Calculated properties

When LiMgAlH6 (space group R3, rhombohedral) is calculated with r²SCAN, the H2 removal energy averaged over the entire H2 content is 0.63 eV per molecule and the total mass fraction releasable as H2 is 9.41 %.
We ran r²SCAN on K2Mg3H8 (space group C2/m, monoclinic) and found that its H2 removal energy averaged over the entire H2 content is 1.10 eV per molecule and its total mass fraction releasable as H2 is 5.07 %.
When Rb2Mg3H8 (space group C2/m) is calculated with r²SCAN, the H2 removal energy averaged over the entire H2 content is 1.04 eV per molecule and the total mass fraction releasable as H2 is 3.20 %.
When barium tetrahydroaluminate (space group P4/mnc, tetragonal) is calculated with r²SCAN, the H2 removal energy averaged over the entire H2 content is 0.62 eV per molecule and the total mass fraction releasable as H2 is 4.05 %.
We ran r²SCAN on KFeAlH6 (space group P312, trigonal) and found that its H2 removal energy averaged over the entire H2 content is 0.51 eV per molecule and its total mass fraction releasable as H2 is 4.73 %.
When Cs3Mg2H7 (space group P21/m, monoclinic) is calculated with r²SCAN, the H2 removal energy averaged over the entire H2 content is 1.17 eV per molecule and the total mass fraction releasable as H2 is 1.55 %.
We ran r²SCAN on LiFeAlH6 (space group P63, hexagonal) and found that its H2 removal energy averaged over the entire H2 content is 0.49 eV per molecule and its total mass fraction releasable as H2 is 6.31 %.